Task: estimate the Boltzmann equation in r²SCAN result for defect chalcopyrite HgIn2Te4.
Answer: fractional contribution of intermode tunnelling to κph at T = 300 K from the phonon Boltzmann equation in r2SCAN 2.51 %, max-to-min anisotropy ratio of the phonon thermal conductivity at 300 K from r²SCAN BTE calculations 1.01, lowest directional κL at 300 K (r2SCAN, phonon BTE) 1.54 W/(m·K), average phonon linewidth-to-frequency ratio at 300 K from the Boltzmann transport equation with r2SCAN 1.57 % and κl,avg at T = 300 K (r²SCAN) 1.5 W/(m·K)

Q: What does r2SCAN give for the (121) surface of NdScO3 (Pnma)?
A: The E_surf is 1.34 J/m².

Q: What does r2SCAN give for Si2BP (P222_1)?
A: The mean atomic volume is 15.5 A^3/atom.

Q: What does r2SCAN give for VTeI (I-4m2)?
A: The mean atomic volume is 29.9 A^3/atom.

Task: estimate the r2SCAN result for HfSeI (P4_2/mmc).
Answer: width of the hyperbolic energy window 1.09 eV, chroma C* 6, CIELAB lightness 60, color coordinate a* -2, CIE 1976 colour parameter b* -6 and lowest plasma energy ħω_p over all polarisations 1.10 eV

Task: estimate the HSE06 result for AgMg2InS4 (Pmn2_1).
Answer: computed energy gap 2.90 eV

Q: What does r2SCAN give for Mg3IrO6 (R-3)?
A: The density is 5.54 g/cc, the formation energy ΔEcp relative to the most competing phases is 27 meV/atom and the E_coh per atom is 5.00 eV/atom.

Q: What does r2SCAN give for ordered Hf0.5Zr0.5O2 (P2_1)?
A: The hydrostatic piezoelectric strain constant is 7.7 pC/N, the lowest eigenvalue of the piezoelectric strain tensor d_3jk (field along polar axis 3) is 1.8 pC/N, the max. piezoelectric shear coefficient d_shear is 7.5 pC/N and the highest piezoelectric coupling k² for thickness-shear vibration is 2.2 %.

Q: What does LDA give for BaIn2Bi (Cmcm)?
A: The density is 7.90 g/cc, the formation energy ΔEcp relative to the most competing phases is 33 meV/atom and the N(EF) is 0.44 per eV per atom.

Task: estimate the r²SCAN+rVV10 result for Sr5Si7 (Cmcm) (no spin).
Answer: E_f -0.49 eV/atom

Q: What does r2SCAN give for BaPd2S4 (P2_1/m)?
A: The clamped-ion permittivity ε∞ computed with the r2SCAN functional is 9.17.

Task: estimate the HSE06 with spin-orbit coupling result for In2Se5 (C2/m).
Answer: computed energy gap 1.51 eV

Q: What does r2SCAN give for the (221) surface of Heusler Co2TiSn (Fm-3m)?
A: The E_surf is 2.28 J/m².

Task: estimate the r2SCAN result for C15 YFe2 (Fd-3m).
Answer: density 6.69 g/cc, E_coh per atom 4.44 eV/atom and N(EF) 1.128 per eV per atom

Q: What does r²SCAN+rVV10 give for ordered Mg0.25Hg0.5Zn0.25Te (I-4)?
A: The lattice thermal conductivity along the a axis at 300 K from the Boltzmann transport equation with r2SCAN is 0.85 W/(m·K), the b-axis lattice thermal conductivity at 300 K from the Boltzmann transport equation with r2SCAN is 0.85 W/(m·K), the phonon thermal conductivity along the c axis at 300 K from r2SCAN Boltzmann transport calculations is 0.82 W/(m·K), the phonon mean free path at which the normalized cumulative κL reaches 0.5 (BTE with r2SCAN, T = 300 K) is 50.5 nm, the κL (avg., isotopically pure, 300 K, r2SCAN-BTE) is 0.85 W/(m·K) and the 4-phonon to total scattering rate ratio for heat-carrying modes (phonon BTE, r2SCAN, 300 K) is 33.0 %.

Task: estimate the r²SCAN+D4, with independent particles result for Sb8S3 (R-3m).
Answer: film k at 193 nm 1.73 and film RI at 193 nm 0.81